Calculated properties

Compound & Case & Theory & Remark & lg(k/s⁻¹) for the reaction starting from the adsorbed state, 250 °C \\
\hline
amorphous SiO2 with 4.1 OH per nm² & reaction Ru(tmm)(CO)3 → Ru(tmm)(CO)2* + CO (Ru(tmm)(CO)3 = tricarbonyl(trimethylenemethane)ruthenium) at a full inhibitor layer of acetic acid (bound by AcOH + OH* → C2H3O2* + H2O; 3.4 per nm²), 1.45 nm² cell, gas at 10 Pa & transition-state theory on ωB97M-V//r2SCAN+rVV10 & not checked against measurements; from a constrained structure, not a true saddle; one patch of a glass that a learned potential made; the constraint may raise the top; the slab has a lower form; with estimated vibrations & -4.1 \\